{"compound": "Sc6Al2CO", "space_group": "Fm-3m", "method": "DFT-PBEsol", "ρ(300 K) [uOhm cm]": 22}
{"compound": "Be5Cu", "space_group": "F-43m", "method": "DFT (r2SCAN)", "ρ(300 K) [uOhm cm]": 7}
{"compound": "Zr6GaSb", "space_group": "Pm-3", "method": "DFT-PBEsol", "remark": "doubtful", "ρ(300 K) [uOhm cm]": 96}
{"compound": "SrCoRuGe2", "space_group": "I-4m2", "method": "DFT-PBEsol", "ρ(300 K) [uOhm cm]": 25}
{"compound": "Y2AgSn", "space_group": "Fm-3m", "method": "DFT (r2SCAN)", "ρ(300 K) [uOhm cm]": 77}
{"compound": "Ti2W2C3", "space_group": "Imm2", "method": "DFT-PBEsol", "ρ(300 K) [uOhm cm]": 36}
{"compound": "BaZn2Ni", "space_group": "R-3m", "method": "DFT (r2SCAN)", "ρ(300 K) [uOhm cm]": 35}
{"compound": "CoGeSi", "space_group": "F-43m", "method": "DFT (r2SCAN)", "ρ(300 K) [uOhm cm]": 13}
{"compound": "face-centered cubic Pt", "system": "ε_biax = -0.5% in the (110) plane", "method": "DFT (r2SCAN)", "ρ(300 K) [uOhm cm]": 10, "lab value": "unstrained Pt (Fm-3m): resistivity = 9.8 μΩ cm (293 K, conductivity)"}
{"compound": "Ru4Al3Sn", "space_group": "Pmmm", "method": "DFT-PBEsol", "ρ(300 K) [uOhm cm]": 11}
{"compound": "YSc2Ni3", "space_group": "P4/mmm", "system": "in the YSc2Pd3 lattice", "method": "DFT-PBEsol", "ρ(300 K) [uOhm cm]": 21}
{"compound": "RuRhNiAl3", "space_group": "P4mm", "method": "DFT-PBEsol", "ρ(300 K) [uOhm cm]": 8}